DFT results

According to r²SCAN + T-matrix and Boltzmann transport, a zirconium-for-boron substitution in zinc-blende boron nitride (+1 charge state, 1 × 10²⁰ defects per cm³, excluding phonon scattering by free carriers) (remark: this method missed its lab check on dopants that give free carriers) has a lattice thermal conductivity at 300 K (with only the defect's mass change) of 341 W/(m K).
At the r²SCAN+rVV10 level, the reaction [C6H4N3]* + Mo(CO)6 → [C6H4N3]Mo(CO)5* + CO at a full inhibitor layer of benzotriazole (bound by benzotriazole + OH* → C6H4N3* + H2O; 2.1 per nm²) on amorphous SiO2 with 4.1 OH per nm² (1.45 nm² cell) (remark: not checked against measurements; an unconfirmed saddle; one patch of a glass that a learned potential made; the slab has a lower form) shows a transition-state energy (relative to the separated reactants) of 0.86 eV and an activation barrier (from the adsorbed state) of 1.55 eV.
At the HSE06 level, a germanium interstitial in diamond-cubic germanium (space group Fd-3m, no. 227) (at the measured lattice, charge +1, spin 1/2, about Cs symmetry, nucleus: Ge with 4 Ge at 2.41 to 2.45 Å, 2.41 Å from the atom with the most spin) (remark: this charge is never the stable one; the isotropic part lacks core polarization) shows a principal ⁷³Ge hyperfine value (smallest in size) of -14.2 MHz, a principal ⁷³Ge hyperfine value (middle in size) of -14.6 MHz and a principal ⁷³Ge hyperfine value (largest in size) of -22.7 MHz.
According to HSE06-D3(BJ)//r²SCAN+rVV10, the reaction Ga* + F* + Zn(C2H5)2(g) → Ga(C2H5)* + ZnF(C2H5)(g) at a top Ga atom (originally bonded to 3 F and 2 O) on fluorinated β-Ga2O3(010), θ(F) = 11.6 nm⁻² (surface area of 1.37 nm² per cell) (remark: not checked against measurements; the surface is metastable, as it has a lower form) has a reaction energy of the ligand's uptake of -0.53 eV.
At the ωB97X-D3(BJ) level, the gas-phase reaction Hf(CH3O)(MeCp)2(CH3) + SiH(NH2)3 → HfH(CH3O)(MeCp)2 + Si(CH3)(NH2)3 (second reactant: a molecular model of a hydride on nitride; surface modeled: silicon nitride) shows a reaction entropy at 298 K and 1 bar of 7.2 J/(mol K) and a zero-point contribution to the reaction enthalpy of -1.4 kJ/mol.
According to PBE0-D3(BJ)//ωB97X-D3(BJ), the electron-attachment-induced cleavage of vapor-phase Cl2O into neutral ClO and the atomic chlorine anion (remark: not checked against measurements) has a thermochemical threshold energy at 0 K of -2.17 eV.
According to r²SCAN ΔSCF, an added O atom (bonded to 6 Ti at 2.17 to 2.22 Å; 4.2 Å into the electrode from the electrode's outer plane) at O on N's site (4.2 Å into the electrode from the electrode's outer plane) in a stack of TiN(001)/m-HfO2(010)/TiN(001) stack with 3.7 extra O atoms per nm² (remark: atoms' shifts narrowly missed their lab check; one small model of the interface; the shift's zero is unsure by a few tenths of an eV; includes this model's interface dipole) has a core-level O 1s binding-energy shift (relative to the mean line 3 to 5.5 Å from the metal in the monoclinic HfO2(010) without the defect) of 0.50 eV.
At the RPBE//rev-vdW-DF2 level, the reaction SiFI2* → SiI2* + F* on Si-terminated TaSi2(10-12) shows an activation barrier from the adsorbed reactant of 0.57 eV.
At the r²SCAN+rVV10//rev-vdW-DF2 level, an overlayer of F atoms on C49-TiSi2(021) (Si termination, a < c < b) (in-plane cell area 1.36 nm²) (remark: not checked against measurements; the surface itself rearranges; at best metastable in rev-vdW-DF2; may be far too high, as forms that rebuild the surface were set aside) shows a mean formation energy per adsorbate (22.1 per nm², against F2(g)) of -4.02 eV.
At the HSE06 level, boron at a substitutional site paired with a nickel interstitial defect in diamond cubic elemental silicon (space group Fd-3m, no. 227) (net spin moment: 1 μB for charge 0, 0 μB for charge -1) (remark: such barriers missed their lab check, and real ones can be far lower) shows a Marcus capture barrier (hole capture at charge -1) of 0.28 eV.
According to HSE06 on r²SCAN+rVV10 geometries, cubic (B1) Al0.67Sc0.33N with 2.08% cation-site Mg and 2.08% anion-site O substitution (cell and ions relaxed to zero stress, single Al31Sc16MgN47O SQS cell) (remark: not checked against measurements) has a highest filled level relative to the wurtzite phase's (aligned at the anions) of 1.08 eV and a lowest empty level relative to the wurtzite phase's (aligned at the anions) of -0.95 eV.
According to ωB97M-V//ωB97X-D3(BJ), CH3OO⁺ → O2⁺ + CH3 (gas phase) (parent molecule: methylperoxyl radical) (remark: not checked against measurements; the ion is at best metastable) has a dissociation energy at 0 K of 3.46 eV.
According to ωB97M-V//ωB97X-D3(BJ), the gas-phase dissociation TeMe(CF3)⁻ → TeMe⁻ + CF3 (remark: not checked against measurements) has a dissociation energy at 0 K of 1.09 eV.
At the r²SCAN+rVV10 level, initially pristine wurtzite-phase ZnO (10-10) after 1 O → 2 Br exchange at 3.0 O per nm² (surface area of 1.34 nm² per cell) (remark: a rebuilt layer, which a real surface needn't reach) shows a number of broken back bonds in the cell of 1.
At the transition-state theory on rev-vdW-DF2//r²SCAN+rVV10 (no better than guessing on published processes) level, the initial uptake of (cyclopentadienyl)tris(dimethylamido)hafnium after the inhibitor aniline (100 Pa; a layer with a one-molecule gap in each cell wherever it stays) on pristine Cu(111) compared to a-SiO2 with a surface OH density of 4.1 per nm² (p_precursor = 10 Pa) (remark: this method missed its lab check on sticking probabilities; first steps on ideal surfaces, not a film's selectivity; one patch of a glass that a learned potential made; the slab has a lower form; this approach missed its lab check on selectivity; uptake on Cu(111) is rough) shows a log10 of the uptake rate on Cu(111) over that on SiO2 (150 °C) of -1.6, a log10 of the uptake rate on Cu(111) over that on SiO2 (250 °C) of -2.5 and a log10 of the uptake rate on Cu(111) over that on SiO2 (350 °C) of -3.1.
At the ωB97M-V/C-PCM//B3LYP-D4 level, aqueous-phase hydrolysis of the Si–C linkage in SiF3-CH3, a cluster mimicking a low-dielectric-constant organosilicate, with the assistance of NH3 (microsolvated by 3 extra waters, 1 mol/L etchant, associative route) (remark: this method missed its lab check) shows a Gibbs energy of the reactant complex relative to the separated reactants (25 °C) of 36.8 kJ/mol, a Gibbs energy of the first transition state relative to the separated reactants (Si-O forms and H transfer, 25 °C) of 36.5 kJ/mol, a Gibbs energy of the intermediate relative to the separated reactants (adduct, 25 °C) of -5.8 kJ/mol, a Gibbs energy of the second transition state relative to the separated reactants (Si-O forms, Si-C breaks and H transfer, 25 °C) of 133.7 kJ/mol and a Gibbs energy of the product complex relative to the separated reactants (25 °C) of -115.8 kJ/mol.